compound & space group & case & method & remark & result \\
\hline
ruthenium monosilicide & #221 & shear plane (001), shear direction [100], remaining stresses zero & r2SCAN meta-GGA & not checked against measurements; approximate; only a few wavevectors were tested & true stress at the first instability (by a soft phonon) 10.8 GPa; engineering shear strain at the first instability 10.8 % \\
platinum dialuminide & #225 & fluorite structure, strained along the (100) plane normal with transverse dimensions clamped & r2SCAN meta-GGA & not checked against measurements; approximate; only a few wavevectors were tested & true stress at the first instability (by a soft phonon) 26.3 GPa; engineering tensile strain at the first instability 24.1 % \\